At the transition-state theory on r2SCAN+rVV10 level, one H2O molecule in non-crystalline MgSiO₃ (at one cell's bottleneck, in a ring of 2 Mg, 5 Si and 7 O atoms, centred 1.75 Å from the nearest atom of the undisturbed glass, closest contact H to O 1.85 Å) (remark: not checked against measurements; a learned potential made the glass; may hold only below about 10^-10 Pa; for the intact gas, which may also react with the glass; one of the path's saddles is unconfirmed, so the barrier may be too low; a lower path may be missing; uncertain by an order of magnitude or more; a real film may be far more permeable) shows a cell-specific log10 permeability (mol/(m s Pa), dilute gas, T = 25 °C) of -37.7.